compound  theory  result
gas-phase proton-transfer reaction WH(O)F3 + H2 → WH2(O)F2 + HF  ωB97X-D3(BJ)  r_W–H (new bond in product 1) 1.69 Å; W–H Mayer bond order in the first product (new bond) 0.95; Hirshfeld partial charge on the W atom of the first product 0.80 e; H-F bond length in the second product (bond formed by the reaction) 0.93 Å; MBO of the newly formed H–F bond in product 2 0.97
the gas-phase ligand exchange WH2F4 + AlH3 → WH3F3 + AlH2F  ωB97X-D3(BJ)  r_W–H (new bond in product 1) 1.72 Å; W–H Mayer bond order in the first product (new bond) 0.82; Hirshfeld partial charge on the W atom of the first product 0.69 e; Al-F bond length in the second product (bond formed by the reaction) 1.66 Å; MBO of the newly formed Al–F bond in product 2 1.08; Hirshfeld charge at the Al center of the second product 0.61 e